Crystal  Space group  Case  measured  Functional  Result
Sc3NiGa3Si2  P-62m, hexagonal  -  -  PBEsol  B_0 111 GPa
FeCr2S4  C2/m, monoclinic  -2.4% (001) biaxial strain, out-of-plane dimension fixed  -  r2SCAN  mean nearest-neighbour distance 2.223 Å; d_min(S–first shell) 2.212 Å; distance from sulfur to the furthest atom in its first coordination sphere 2.403 Å
MgHg3S2Se2  Fmm2, orthorhombic  -  -  PBEsol  formation energy -0.47 eV/atom
stannite Cu2CdSnSe4  I-42m, tetragonal  uniaxial [001] strain of +3%  unstrained Cu2CdSnSe4 (I-42m): band gap 0.9 eV  PBEsol  calculated band gap 0.00 eV